formula  space group  system  theory  remark  result
P42/nmc-phase HfO2 with 25% Zr on the cation sublattice, dopants filling neighbouring cation planes one by one, the planes normal to the b axis of the polar phase  -  fully relaxed Hf24Zr8O64 supercell  r2SCAN+rVV10  -  ρ 9.461 g/cm3; effective frequency of the polar lattice vibrations 161 cm^-1
Ru  P6_3/mmc  random distribution of interstitial oxygen, 3.1 defects per 100 lattice sites  PBEsol  -  mass density 12.4 g/cm3; volumetric strain with respect to the ideal crystal with an equal number of sites (error bar of at least 0.5 percentage points) 2.4 %
Mo2N  I4_1/amd  randomly located nitrogen vacancy defects (V_N), 12.0 defects per 100 lattice sites, i.e. 36% of the N sublattice  PBEsol  the perfect host distorts too; even the perfect host changes shape in PBEsol, so it may not keep this structure; a cell changed shape, which a film might not allow  mass density 9.85 g/cm3; volumetric strain with respect to the ideal crystal with an equal number of sites (error bar of at least 0.5 percentage points) -5.1 %
solid Mn(CO)5Cl  -  molecular crystal, space group Pnma, 4 formula units per primitive cell  rev-vdW-DF2  -  mass density 2.029 g/cm3; smallest unit cell dimension 5.868 angstrom; median of the three unit-cell edge lengths 11.240 angstrom; length of the longest crystallographic axis 11.439 angstrom; lowest optical phonon frequency at q = 0 34 cm^-1
MoSi2  I4/mmm  randomly placed Mo vacancies, 5.8 per 100 lattice sites, or 17% of the Mo sites  PBEsol  -  mass density 5.74 g/cm3; volumetric strain with respect to the ideal crystal with an equal number of sites (error bar of at least 0.5 percentage points) -1.5 %
yttrium and molybdenum co-doped tetragonal-phase ZrO2 (P42/nmc), at 12.5% and 6.25% of cation sites, respectively  -  fully relaxed, single Zr26Y4Mo2O64 SQS  r2SCAN+rVV10  the tetragonal cell is distorted, and is tetragonal only on average  ρ 5.984 g/cm3; effective frequency of the polar lattice vibrations 250 cm^-1
monoclinic ZrO2, space group P21/c  -  pinned to the (011) surface mesh of the polar phase at +1% biaxial strain, own lowest-energy film orientation  r2SCAN+rVV10  -  ρ 5.869 g/cm3; effective frequency of the polar lattice vibrations 334 cm^-1
wurtzite GaN with Mg on 16.7% of the cation sites and Zr on 16.7% of the cation sites  -  (0001) film at -2% biaxial strain, one quasi-random Ga32Mg8Zr8N48 cell  r2SCAN+rVV10  -  ρ 5.561 g/cm3; effective frequency of polar phonons polarised perpendicular to c 545 cm^-1; effective polar phonon frequency along c 486 cm^-1
polar orthorhombic (Pca21) Hf0.5Zr0.5O2 with Al on 6.25% of the cation sites and compensating vacancies on 1.56% of the O sites  -  (001) thin film under +1% biaxial strain, one quasirandom Hf15Zr15Al2O63 supercell  r2SCAN+rVV10  -  ρ 7.867 g/cm3; effective frequency of the polar lattice vibrations 281 cm^-1
HfO2 (Pca2₁) doped with Ce at 6.25% of the cation sublattice  -  (111) thin film under +2% biaxial strain, one quasirandom Hf30Ce2O64 supercell  r2SCAN+rVV10  -  ρ 10.039 g/cm3; effective frequency of the polar lattice vibrations 281 cm^-1
polar orthorhombic (Pca21) Hf0.5Zr0.5O2 with Sr on 3.12% of the cation sites and compensating vacancies on 1.56% of the O sites  -  (111) thin film under +3% biaxial strain, one quasirandom Zr16Hf15SrO63 supercell  r2SCAN+rVV10  -  ρ 7.784 g/cm3; effective frequency of the polar lattice vibrations 259 cm^-1
TaC  Fm-3m  randomly placed B atoms on C sites, 2.9 per 100 lattice sites, or 6% of the C sites  PBEsol  -  mass density 14.5 g/cm3; volumetric strain with respect to the ideal crystal with an equal number of sites (error bar of at least 0.5 percentage points) 0.5 %
Cu  Fm-3m  randomly distributed substitutional Ru on Cu sites, 2.9 defects per 100 lattice sites  PBEsol  -  mass density 9.42 g/cm3; volumetric strain with respect to the ideal crystal with an equal number of sites (error bar of at least 0.5 percentage points) 1.1 %
Y-doped, O-deficient Pca2_1 ZrO2 with Y on 6.25% of cation sites and O vacancies on 1.56% (charge-compensating) plus 3.12% (uncompensated) of the O sites  -  fully relaxed, single Zr30Y2O61 SQS  r2SCAN+rVV10  -  ρ 5.928 g/cm3; effective frequency of the polar lattice vibrations 300 cm^-1
gallium-doped ZrO2, monoclinic P21/c polymorph, 6.25% cation-site substitution, 1.56% of O sites vacant as compensation  -  -1% biaxial strain relative to the polar phase's (001) plane, lowest-energy orientation for this phase, one Zr30Ga2O63 SQS cell  r2SCAN+rVV10  -  ρ 5.875 g/cm3; effective frequency of the polar lattice vibrations 350 cm^-1
polar orthorhombic (Pca21) Hf0.5Zr0.5O2 with Mg on 3.12% of the cation sites and compensating vacancies on 1.56% of the O sites  -  (111) thin film under -1% biaxial strain, one quasirandom Zr16Hf15MgO63 supercell  r2SCAN+rVV10  -  ρ 8.088 g/cm3; effective frequency of the polar lattice vibrations 313 cm^-1
polar orthorhombic (Pca21) HfO2 with Ga on 18.8% of the cation sites and compensating vacancies on 4.69% of the O sites  -  fully relaxed, single Hf26Ga6O61 SQS  r2SCAN+rVV10  -  ρ 9.584 g/cm3; effective frequency of the polar lattice vibrations 297 cm^-1
wz-AlN with a cation-site Y concentration of 33.3%  -  (0001) thin film under -1% biaxial strain, one quasirandom Al32Y16N48 supercell  r2SCAN+rVV10  -  ρ 4.123 g/cm3; effective frequency of polar phonons polarised perpendicular to c 547 cm^-1; effective polar phonon frequency along c 457 cm^-1
TiC  Fm-3m  randomly distributed substitutional N on C sites, 2.9 defects per 100 lattice sites, i.e. 6% of the C sublattice  PBEsol  -  mass density 5.04 g/cm3; volumetric strain with respect to the ideal crystal with an equal number of sites (error bar of at least 0.5 percentage points) -0.4 %
monoclinic P21/c Hf0.5Zr0.5O2 doped with 6.25% Si on the cation sites  -  +1% biaxial strain relative to the polar phase's (001) plane, lowest-energy orientation for this phase, one Hf15Zr15Si2O64 SQS cell  r2SCAN+rVV10  -  ρ 7.738 g/cm3; effective frequency of the polar lattice vibrations 353 cm^-1
wurtzite AlN with Ca on 18.8% of the cation sites and compensating vacancies on 6.25% of the N sites  -  stress-free, one quasi-random Al39Ca9N45 cell  r2SCAN+rVV10  -  ρ 3.127 g/cm3; effective frequency of polar phonons polarised perpendicular to c 565 cm^-1; effective polar phonon frequency along c 419 cm^-1
P21/c Hf0.5Zr0.5O2 co-doped with 12.5% Y and 6.25% Ge on the cation sublattice, charge-compensated by vacancies on 3.12% of O sites  -  fully relaxed, single Hf13Zr13Y4Ge2O62 SQS  r2SCAN+rVV10  -  ρ 7.422 g/cm3; effective frequency of the polar lattice vibrations 340 cm^-1
Os2Al3  I4/mmm  randomly placed Al vacancies, 6.0 per 100 lattice sites, or 10% of the Al sites  PBEsol  -  mass density 11.3 g/cm3; volumetric strain with respect to the ideal crystal with an equal number of sites (error bar of at least 0.5 percentage points) -2.6 %
Al5W  P6_322  disorder due to antisite defects, S_LRO = 0.74, versus 1 for the ordered crystal and 0 for random site occupancy  PBEsol  -  mass density 5.76 g/cm3; volumetric strain with respect to the ideal crystal with an equal number of sites (error bar of at least 0.5 percentage points) 1.3 %
Pd2Al3  P-3m1  antisite disorder, long-range order parameter 0.75, where 1 is ordered and 0 random  PBEsol  -  mass density 6.09 g/cm3; volumetric strain with respect to the ideal crystal with an equal number of sites (error bar of at least 0.5 percentage points) 1.4 %
solid Ba(C13H25N2)2 (C13H25N2 has SMILES CC(=CC(C)=NC(C)(C)C)[N-]C(C)(C)C)  -  crystalline molecular solid, P21/c symmetry, primitive-cell Z = 4  rev-vdW-DF2  -  mass density 1.297 g/cm3; unit cell dimension along the unique axis 11.713 angstrom
polar orthorhombic (Pca21) HfO2 with Al on 12.5% of the cation sites and compensating vacancies on 3.12% of the O sites  -  (001) thin film under 0% biaxial strain, one quasirandom Hf28Al4O62 supercell  r2SCAN+rVV10  a more distorted form of the stress-free polar phase is lower  ρ 9.649 g/cm3; effective frequency of the polar lattice vibrations 283 cm^-1
(Ca, Ti)-codoped w-GaN with Ca on 4.17% and Ti on 4.17% of cation sites  -  fully relaxed, single Ga44Ca2Ti2N48 SQS  r2SCAN+rVV10  -  ρ 5.858 g/cm3; effective frequency of polar phonons polarised perpendicular to c 544 cm^-1; effective polar phonon frequency along c 518 cm^-1
Ta2Si  I4/mcm  randomly distributed substitutional Ta on Si sites, 6.2 defects per 100 lattice sites, i.e. 19% of the Si sublattice  PBEsol  many defects may have changed form on relaxing  mass density 14.2 g/cm3; volumetric strain with respect to the ideal crystal with an equal number of sites (error bar of at least 0.5 percentage points) 3.4 %
Ti-doped t-Hf0.5Zr0.5O2 (P42/nmc, 6.25% Ti on cation sites)  -  +3% biaxial strain relative to the polar phase's (111) plane, lowest-energy orientation for this phase, one Hf15Zr15Ti2O64 SQS cell  r2SCAN+rVV10  the tetragonal cell is distorted, and is tetragonal only on average  ρ 7.874 g/cm3; effective frequency of the polar lattice vibrations 199 cm^-1
polar orthorhombic (Pca21) Hf0.5Zr0.5O2 with Sb on 6.25% of the cation sites and compensating vacancies on 1.56% of the O sites  -  fully relaxed, single Hf15Zr15Sb2O63 SQS  r2SCAN+rVV10  -  ρ 8.125 g/cm3; effective frequency of the polar lattice vibrations 300 cm^-1
RuAl  Pm-3m  random distribution of interstitial carbon, 6.1 defects per 100 lattice sites  PBEsol  -  mass density 7.85 g/cm3; volumetric strain with respect to the ideal crystal with an equal number of sites (error bar of at least 0.5 percentage points) 3.9 %